Calculated properties

Task: estimate the r2SCAN result for Rh4GaSi3 (R3).
Answer: average Bader volume per Rh atom 15.7 Å^3, average Bader volume per Ga atom 10.7 Å^3 and average Bader volume per Si atom 10.8 Å^3